1. cubic Co7Al [Fm-3m], (001)-plane biaxial strain: -0.8%: DFT (LDA) net magnetic moment μ 1.15 Bohr magnetons per atom